DFT results

crystal  space group  system  method  remark  result
hexagonal HfCuSn  P6<sub>3</sub>mc  -  r2SCAN-L  -  density of states within about 0.4 eV of the Fermi energy 0.366 states/eV per atom
rhombohedral Bi  -  substitutional Rh atom, 1 in 32  r2SCAN meta-GGA  doubtful  density of states within about 0.4 eV of the Fermi energy 0.251 states/eV per atom
hexagonal ordered CaMg<sub>0.5</sub>Zn<sub>1.5</sub>  P6<sub>3</sub>/mmc  -  rev-vdW-DF2  -  density of states within about 0.4 eV of the Fermi energy 0.562 states/eV per atom
orthorhombic ZrAu<sub>3</sub>  Pmmn  neutral Au interstitial, 32-atom cell  r2SCAN+D3(BJ)-ATM  -  density of states within about 0.4 eV of the Fermi energy 0.387 states/eV per atom
hexagonal Co<sub>6</sub>BGe<sub>2</sub>  P-62m  -  HLE17  -  density of states within about 0.4 eV of the Fermi energy 0.872 states/eV per atom; near-E<sub>F</sub> spin polarization -71.54 %; largest atomic spin magnetic moment 1.271 μ_B
tetragonal ordered Hf<sub>0.8</sub>Zr<sub>0.2</sub>C  I4/mmm  neutral Hf interstitial, 50-atom cell  r2SCAN meta-GGA  -  density of states within about 0.4 eV of the Fermi energy 0.151 states/eV per atom
WAl4  Cm  Na substituting for W (11-fold site), 1 in 6  N12  -  density of states within about 0.4 eV of the Fermi energy 0.259 states/eV per atom
Nb14RuPt  Cmmm  neutral Pt-on-Nb antisite (site 2 of 6), 32-atom cell  HSE06 hybrid DFT  -  density of states within about 0.4 eV of the Fermi energy 0.652 states/eV per atom
monoclinic CsPd<sub>2</sub>F<sub>5</sub>  C2/m  neutral interstitial He, 32-atom cell  N12  doubtful: the cells may differ in a second way, such as a distortion that only some of them made, so their differences needn't come from the stated change  density of states within about 0.4 eV of the Fermi energy 0.415 states/eV per atom
MnCoFe6Ni16  Cmmm  -  HSE06 hybrid DFT  -  density of states within about 0.4 eV of the Fermi energy 0.309 states/eV per atom; near-E<sub>F</sub> spin polarization -28.35 %; largest atomic spin magnetic moment 3.900 μ_B; excess enthalpy over a mechanical mixture of Fmmm MnFe<sub>3</sub>Ni<sub>8</sub> and Fmmm CoFe<sub>3</sub>Ni<sub>8</sub> 2.735 meV per atom
orthorhombic PtSbSe  Pmn2<sub>1</sub>  -  DFT (PBEsol)  doubtful: the average over energy may be far from the value at the Fermi level itself, and can even change the other way  density of states within about 0.4 eV of the Fermi energy 0.443 states/eV per atom
monoclinic Ti<sub>2</sub>Nb<sub>4</sub>Ni<sub>9</sub>  Cm  -  optB86b-vdW  -  density of states within about 0.4 eV of the Fermi energy 0.989 states/eV per atom